DFT results

Task: estimate the HSE06 result for the (110) surface plane of SrGeF6 (strontium hexafluorogermanate) in Fm-3m, No. 225 (8.9 Å film).
Answer: average distance from each atom to its closest neighbor 1.868 angstrom, extent of the slab's atomic coordinates along the surface normal 8.351 angstrom and shortest nearest-neighbor distance 1.736 angstrom